When As substituting for S (site 1 of 2) in Pt4S2Se5Te (space group Cm) (25% As) is calculated with PBE+D3(BJ), the lattice constant a is 11.71 angstrom, the b-axis length is 3.774 angstrom, the lattice constant c is 11.64 angstrom, the mean distance between the dopant and its 3 nearest neighbours is 2.536 angstrom and the atomic volume change ΔΩ/Ω0 is -0.917 %.
When a (11-20)-oriented surface of Al2NP (space group #156) (5.2 Å thin film) is calculated with HSE06 hybrid DFT, the calculated Eg (direct) is 2.494 eV.
We ran DFT (PBE) on a neutral Se-site vacancy (V(Se)) in 2H-NbSe2 (Nb-rich limit, 24-atom supercell) (remark: doubtful: it includes the strain energy of another functional's geometry) and found that its E_form is 0.8 eV.
When a (100)-oriented surface of AlCsBr4 (space group #62) (12.6 Å thin film) is calculated with DFT-LDA, the EA is 2.9 eV.
When CaF2-type NiSi2 is calculated with PW91, the mean density of states in a window of roughly ±0.4 eV centred on EF is 0.285 states/eV per atom.
When Si3GeSn2 (space group #44) is calculated with MACE-MPA-0 (machine-learned potential), the min. optical phonon freq. at Γ (imag. as negative) is 65.88 cm^-1.
We ran r2SCAN+rVV10 on Ge3BrI5 (space group #156) and found that its ΔEf is -0.6 eV per atom.
When a (001)-oriented surface of Pd (space group #227) (8.4 Å thin film) is calculated with r2SCAN meta-GGA (remark: doubtful), the mean density of states in a window of roughly ±0.2 eV centred on EF is 1.820 states/eV per atom.
We ran DFT (PBEsol) on a (0001)-oriented surface of trigonal Te (space group #154) (15.9 Å thin film) and found that its work function φ is 4.5 eV. When Te (P3121) is measured, the work function is 4.8 eV (approximate value).
We ran PET-OMat-S (machine-learned potential) on Sc2GaBAl4N8 (space group #119) and found that its modulus of rigidity (Hill average) is 71.14 GPa, its Young's modulus (Voigt–Reuss–Hill average) is 188.5 GPa and its Γ-point frequency of the computational cell's topmost phonon branch is 732.3 cm^-1.
We ran PET-MAD-S 1.6 (machine-learned potential) on Ag replacing Ir (Ag(Ir)) in In5IrLa (space group #123) (1/4 substitution) and found that its ΔE_sub is 1.3 eV.
We ran DFT (PBE) on the (001) surface of MgF2 (space group Pa-3) (5.0 Å film) and found that its EA is 2.6 eV.